MnSeO₄ (manganese selenate) (Pnma)
functional: DFT (LDA)
remark: not the ground state
maximum local spin moment: 4.793 μ_B
experimental value: ordered moment = 5 μB (CuSO4 type, for Mn, neutron diffraction)